Crystal; Symmetry; Method; Result
rhombohedral ScHf2Nb2N4; R-3m; DFT (r2SCAN); "shear modulus of elasticity 99.3 GPa; modulus of elasticity 263 GPa"
tetragonal NaScO2; I41/amd; hybrid DFT (HSE06); ΔE_f -2.9 eV/atom